Computed values

NbHg2F6 (10-10) (space group P-31m), d_slab = 17.3 Å; SevenNet-0 (machine-learned potential); γ_surf: 0.10 J/m²
Al5Ni2Rh2Ir (110) (space group P4/mmm), d_slab = 8.3 Å; PBEsol; γ_surf: 1.92 J/m²
InSc2N (10-10) (space group P6_3/mmc), d_slab = 8.4 Å; r2SCAN; γ_surf: 1.74 J/m²
Ga2InN2As (11-20) (space group P3m1), d_slab = 3.6 Å; r2SCAN; γ_surf: 0.51 J/m²
InY5Se4 (100) (space group I4/m), d_slab = 9.2 Å; r2SCAN; γ_surf: 0.86 J/m²
RuYO3 (100) (space group Pnma), d_slab = 11.6 Å; r2SCAN; γ_surf: 1.65 J/m²
Ni5Fe4Mn (110) (space group P4/m), d_slab = 3.9 Å; r2SCAN; γ_surf: 2.62 J/m²
Ni2PtCo3 (11-20) (space group P3m1), d_slab = 3.8 Å; PBEsol; γ_surf: 2.52 J/m²
HPN2 (100) (space group P2_12_12_1), d_slab = 7.0 Å; LDA (remark: doubtful: it includes the strain energy of another functional's geometry); γ_surf: 2.18 J/m²
Au3Sr (10-10) (space group R-3m), d_slab = 12.1 Å; HISS (remark: doubtful: it includes the strain energy of another functional's geometry); γ_surf: 0.78 J/m²
Al4NiRh2Ru (110) (space group P4mm), d_slab = 6.3 Å; r2SCAN; γ_surf: 2.11 J/m²
magnesium titanate (100) (space group P-1), d_slab = 10.0 Å; r²SCAN+rVV10; γ_surf: 0.99 J/m²
Ba3Ge4 (010) (space group Immm), d_slab = 10.0 Å; PET-MAD-S 1.6 (machine-learned potential); γ_surf: 0.86 J/m²
MnNi5 (space group P-62m), (10-10) surface, 3.7 Å film; r2SCAN; γ_surf: 2.43 J/m²
MoNi2Zn (space group P4/mmm), (110) surface, 9.3 Å film; r2SCAN; γ_surf: 2.42 J/m²
Bi2SnAu (100) (space group Pmmn), d_slab = 5.9 Å; PBEsol; γ_surf: 0.50 J/m²
NiNb4P (101) (space group P4/mcc), d_slab = 3.8 Å; HISS (remark: doubtful: it includes the strain energy of another functional's geometry); γ_surf: 2.33 J/m²
MgSc2Ir (space group P4/mmm), (110) surface, 17.6 Å film; rev-vdW-DF2 (remark: doubtful: it includes the strain energy of another functional's geometry); γ_surf: 1.24 J/m²
Fe4MoV5 (110) (space group P4/mmm), d_slab = 4.1 Å; vdW-DF2 (remark: doubtful: it includes the strain energy of another functional's geometry); γ_surf: 2.00 J/m²
RuW2Ta3 (110) (space group P4/mmm), d_slab = 9.0 Å; r2SCAN; γ_surf: 3.06 J/m²
Ni2CoRu3 (010) (space group Cm), d_slab = 6.5 Å; MACE-MPA-0 (machine-learned potential); γ_surf: 2.57 J/m²
K4PdAs2 (space group R-3m), (0001) surface, 9.2 Å film; PET-OMAD-S (machine-learned potential); γ_surf: 0.17 J/m²
Al8RhIr2 (001) (space group Immm), d_slab = 17.1 Å; HSE06 (remark: doubtful: it includes the strain energy of another functional's geometry); γ_surf: 1.86 J/m²
InHgCsCl6 (11-20) (space group P312), d_slab = 13.5 Å; r2SCAN; γ_surf: 0.12 J/m²
Cu4NiIr (110) (space group P4/mmm), d_slab = 9.2 Å; BEEF-vdW (remark: doubtful: it includes the strain energy of another functional's geometry); γ_surf: 1.84 J/m²
Nb3C2 (0001) (space group R-3c), d_slab = 15.0 Å; PBEsol; γ_surf: 3.49 J/m²
Zn5S3Se2 (100) (space group Imm2), d_slab = 7.7 Å; r2SCAN; γ_surf: 0.48 J/m²
In2AuPd8 (001) (space group C2/m), d_slab = 6.0 Å; PBEsol; γ_surf: 1.63 J/m²
In6P5As (space group C2), (100) surface, 18.8 Å film; r2SCAN; γ_surf: 0.72 J/m²
Hf2ZrNi (space group P4/mmm), (110) surface, 11.2 Å film; PBEsol; γ_surf: 1.83 J/m²
Hf3CoGe2 (space group Pnma), (001) surface, 5.1 Å film; HSE06 (remark: doubtful: it includes the strain energy of another functional's geometry); γ_surf: 1.91 J/m²
La2PtGa (space group P21/m), (100) surface, 5.7 Å film; MACE-MPA-0 (machine-learned potential); γ_surf: 0.69 J/m²